Crystal, Space group, Method, Formation energy [eV/atom]
Sc₂PtCuAl₄, Amm2, PBEsol, -0.73